First-principles data

r2SCAN meta-GGA gives a Zn atom (bonded to 4 O; 3.90 Å from the defect) at interstitial H (charge +1; as a hydroxyl; nearest metals Ga at 2.6 Å, Zn at 2.7 Å, In at 2.7 Å, In at 3.0 Å and In at 3.0 Å) in amorphous InGaZnO4 (cooled at 270 K/ps) (remark: such values missed their lab check; a learned potential made the glass; includes a lasting rearrangement of the glass) a ⁶⁷Zn NQCC (C_Q) of 23.5 MHz and an electric field gradient asymmetry parameter of 0.74.